Computed values

With HSE, we obtain for Sn$_3$Au$_3$K in Pmmn (remark: doubtful: it includes the strain energy of another functional's geometry) a formation energy of -0.25 eV/atom. With BEEF-vdW, we obtain for Ru incorporated on the Fe sublattice (3-fold site) in BiSnFe$_2$O$_6$ in R3 (on 1 of 8 sublattice sites) (remark: not the ground state) a DOS within ~0.4 eV of E$_F$ of 0.458 states/eV per atom, a spin polarization near E$_F$ of -85.02 %, a net magnetic moment of the simulation cell (spin only) of 32 Bohr magnetons and a maximum spin magnetic moment on a single atom of 3.852 Bohr magnetons.